Simulation summary

r2SCAN+rVV10 run on layered Ruddlesden-Popper perovskite Ca₂TiO₄, (001) film at 0% biaxial strain, space group Pbca (remark: not checked against measurements) finished: O character of the VBM = 0.95, Ti-projected weight of the conduction band edge = 0.95
ωB97M-V//PBE0-D3(BJ) run on gas-phase reaction B(OMe)3 → BH(OMe)2 + HCHO (remark: not checked against measurements) finished: ΔrH(298 K) = 209.6 kJ/mol, Gibbs free energy of reaction at 298 K and 1 bar = 160 kJ/mol, Gibbs free energy of reaction at 500 K and 1 bar = 125 kJ/mol, Gibbs free energy of reaction at 700 K and 1 bar = 90 kJ/mol
rev-vdW-DF2 run on amorphous SiO2 with 4.1 OH per nm², band of the O-H stretch of OH bonded to Si (2 modes per cell) at the reacting site before the step O-H* + SiMe3Cl → O-SiMe3* + HCl, 1.5 nm² cell (remark: not checked against measurements; one small patch, and a learned potential made the glass) finished: surface-normal component of the infrared intensity per cell = 100 km/mol
ωB97M-V/C-PCM//B3LYP-D4 run on aqueous cleavage of the Ga-O bond of Ga(OH)2(H2O)-OIn(OH)2(H2O) (a cluster model of an oxide of In, Ga, Zn or Sn, such as IGZO or ITO) by H2O2 (keeping its O-O bond), 3 further explicit waters, etchant at 1 mol/L, a path on which the metal first binds the new group (remark: this method missed its lab check; the metal has fewer neighbors than in many solids, so may react far more easily than its film; the metal may hold too few waters; ωB97M-V's barriers on metals are below measured ones; forms with a further bridge, which can be much lower, were left out) finished: Δ‡G at 25 °C (greatest increase from the reactants or any preceding local minimum) = 42.9 kJ/mol, log10 of the Eyring rate constant per bond (s⁻¹) at 25 °C and 1 M etchant = 5.3
RPA@PBEsol//r2SCAN+rVV10 run on SiH₄ on CH₃-terminated Si(111), all top-layer Si dangling bonds capped by CH₃, coverage 0.87 per nm², intact (remark: not checked against measurements) finished: adsorption energy E_ads (negative = exothermic) = -0.10 eV
RPBE//rev-vdW-DF2 run on elementary step SiH₄* → SiH₃* + H* on NiSi(111) (Ni/Si termination, Si precoverage 2.6 nm⁻²), 1.16 nm² cell (remark: the clean surface's value is doubtful; it binds differently on the clean surface) finished: ΔEa,app (covered − clean), with gas-phase reference states = 0.25 eV
RPBE//rev-vdW-DF2 run on BH₂ adsorbed on Mo(110) with an Cl precoverage of 5.3 nm⁻², 1.12 nm² cell (remark: the same calculation in rev-vdW-DF2 missed its lab check on clean surfaces; the layer rearranges into a higher form than its reference, and a lower one may exist) finished: formation energy w.r.t. BH₃(g) + H₂(g) = -1.61 eV, adsorption energy difference from the bare surface (positive if weaker) = 0.44 eV
DFT-PBEsol run on polar orthorhombic (space group No. 29) ZrO₂ co-substituted with Gd (6.25% of cation sites) and Ge (3.12% of cation sites) plus compensating O-site vacancies (1.56% of O sites), stress-free, one quasi-random Zr29Gd2GeO63 cell, uniform polarization reversal with oxygen crossing the cation planes, through Pbcm (remark: the same calculation in r2SCAN+rVV10 missed its lab check; real films switch at far lower fields) finished: theoretical intrinsic coercivity from the steepest slope of the polarization-reversal path, forward = 17.8 MV/cm, backward-switching intrinsic Ec, from the steepest gradient of the energy–polarization path = 15.8 MV/cm